Calculated properties

PBEsol on r2SCAN+rVV10 geometries run on shorted FeCAP made of (001)-oriented Pca21 Hf0.5Zr0.5O2 and W(110) electrodes, 8 cation planes thick, ordered alloy, bcc W strained to fit the film, abrupt single-domain model, polarization counted from cubic fluorite, with 1/2 O removed and 1/2 N added for each outermost cation at its top interface (remark: not checked against measurements; such voltages were far off in lab checks, mostly with the wrong sign) finished: built-in voltage (top electron barrier minus bottom, at zero displacement field) = -0.29 V
r2SCAN-D4//ωB97X-D3(BJ) run on gas-phase dissociative ionization e⁻ + Zr(NMe2)3(SMe) → Zr(NMe2)3⁺ + SMe + 2 e⁻ (remark: not checked against measurements) finished: thermochemical threshold energy at 0 K = 8.87 eV